Calculated properties

thermal ALD of Rh on Rh(111) using RhH(PF₃)₄ and CH₃CH₂OH, doses: 10 Pa for 2 s then 100 Pa for 10 s, with 5 s purges by a mean-field microkinetic model on RPBE//rev-vdW-DF2 (worse than guessing on published processes) (remark: this model missed its lab check; no growth of Rh, with solid C favoured; that may be false, as this functional puts deposition too far uphill) → net growth per cycle (GPC) of Rh at 400 °C 0.00 atoms/nm²